DFT results

formula & space group & case & functional & remark & ¹⁷⁷Hf isotropic hyperfine parameter a$_{iso}$ [MHz] & axial part (A∥ − A$_{iso}$)/2 of the ¹⁷⁷Hf hyperfine tensor [MHz] \\
\hline
monoclinic HfO2 & P21/c & Nb on Hf's site next to Sc on Hf's site, charge -1, spin 1/2, about C1 symmetry, nucleus: Hf with 7 O at 2.05 to 2.26 Å, 3.29 Å from the atom with the most spin & PBEsol on HSE06 geometries & hardly checked against measurements for such a metal; the isotropic part lacks core polarization & 8.06 & 0.33 \\
ordered Hf$_{0.5}$Zr$_{0.5}$O$_2$ & Pc & $\mathrm{La_{Hf}}$-$\mathrm{Y_{Zr}}$ pair, polar orthorhombic phase, Hf and Zr in alternate (001) planes, charge -1, spin 1/2, about C1 symmetry, nucleus: Hf with 7 O at 2.02 to 2.22 Å, 2.2 Å from the atom with the most spin & DFT-HSE06 & this charge is never the stable one; the defect's images may have set the spin's place; the isotropic part lacks core polarization & -23.3 & -0.77 \\